Computed values

formula  symmetry  system  theory  remark  formation energy [eV/atom]
orthorhombic Ni$_{3}$PdSi$_{8}$  #65  -  PET-OMat-S (machine-learned potential)  -  -0.30
In2BAlN4  Pm  -  DFT (LDA)  doubtful: it includes the strain energy of another functional's geometry  -0.65
LiAg2Sb  Fm-3m  -  SevenNet-l3i5 (machine-learned potential)  -  -0.22
tetragonal VTaS$_{8}$  #89  -  DFT-PBEsol  doubtful: it includes the strain energy of another functional's geometry  -0.60
rhombohedral NbTaLi$_{2}$Se$_{6}$  #146  -  TPSS  doubtful: it includes the strain energy of another functional's geometry  -0.80
SbP  -  sheet  DFT-PBE  doubtful: it includes the strain energy of another functional's geometry  0.14
LiGaO2  Cmmm  -  DFT-PBEsol  -  -2.04
MoAg  Cmmm  -  DFT-PBEsol  -  0.47
trigonal Ga$_{4}$In$_{4}$N$_{3}$As$_{5}$  #156  -  DFT-PBE  -  0.02
tetragonal ZrPtP$_{2}$  #129  -  DFT-PBE  -  -0.78
tetragonal MoTa$_{2}$VSi$_{8}$  #123  -  DFT (LDA)  -  -0.50
HfSiC2  R3m  -  SevenNet-l3i5+D3(BJ) (machine-learned potential)  -  -0.07
monoclinic ZrTaTe$_{4}$  #10  -  r2SCAN+rVV10  -  -0.71
orthorhombic Co$_{2}$CaSrO$_{5}$  #47  -  DFT-PBEsol  -  -1.90
rhombohedral SnTiCs$_{4}$I$_{12}$  #166  -  MACE-MPA-0 (machine-learned potential)  -  -1.20
monoclinic Nb$_{3}$Te$_{5}$Se  #8  -  DFT-PBE  -  -0.43